Computed values

Crystal, Space group, Functional, Formation enthalpy [eV per atom]
Ba₅O₁₃P₃, P6₃/m, r2SCAN, -3.03